Calculated properties

intermetallic Ca3Rh2Zn9 (Immm, #71) by r2SCAN -> energy width ΔE of the hyperbolic window 0.00 eV, average imaginary part of the interband relative permittivity (800–2500 nm) 48
intermetallic BaAu2Zn2 (P4/nmm, #129) by r2SCAN -> energy width ΔE of the hyperbolic window 0.00 eV, average imaginary part of the interband relative permittivity (800–2500 nm) 35